Q: What does PBE+D3(BJ) give for HfNbSn2Te8 (space group Cm)?
A: The average Te-site bond length (3 nearest neighbors) is 2.919 angstrom.

Task: estimate the rev-vdW-DF2 result for MoSn2Te6 (space group C2/m).
Answer: average Te-site bond length (3 nearest neighbors) 2.938 angstrom

Task: estimate the r2SCAN meta-GGA result for GeTe2O6 (space group P21/c).
Answer: average Te-site bond length (3 nearest neighbors) 1.890 angstrom

Q: What does PBE+D3(BJ) give for NbSn2VTe8 (space group P2/m, #10)?
A: The average Te-site bond length (3 nearest neighbors) is 2.856 angstrom.

Task: estimate the PBE+D3(BJ) result for Pt2NbTe6 (space group C2/m, #12).
Answer: average Te-site bond length (3 nearest neighbors) 2.739 angstrom

Task: estimate the PBE+D3(BJ) result for indium(II) telluride (space group C2/m, #12).
Answer: average Te-site bond length (3 nearest neighbors) 2.921 angstrom

Q: What does r2SCAN meta-GGA give for Fe3TeO6 (space group R3) (remark: doubtful: two programs disagree under PBEsol)?
A: The average Te-site bond length (3 nearest neighbors) is 2.085 angstrom.

Task: estimate the PBE+D3(BJ) result for NbPtTe4 (space group P2/m).
Answer: average Te-site bond length (3 nearest neighbors) 2.754 angstrom

Q: What does DFT-LDA give for ZrGe2SiTe8 (space group C2/m, #12)?
A: The average Te-site bond length (3 nearest neighbors) is 2.854 angstrom.

Task: estimate the rev-vdW-DF2 result for HfPtTe4 (space group P2/m).
Answer: average Te-site bond length (3 nearest neighbors) 2.816 angstrom